Calculated properties

formula, case, method, remark, barrier height referenced to the adsorbed state [eV], apparent barrier referenced to separated reactants [eV], backward barrier from the adsorbed products [eV]
H-covered AlN(0001)-2×2 with N adatoms, "reaction Ga(CH3)3(g) + H* → Ga(CH3)2* + CH4(g) (exchange with a surface group; the molecule's C atom bonds to the surface group's H atom, and the rest of the molecule stays on the surface) at a surface N adatom, 1.00 nm² cell", ωB97M-V//r2SCAN+rVV10, not checked against measurements; a higher saddle may lie on the way, 1.66, 0.63, 1.88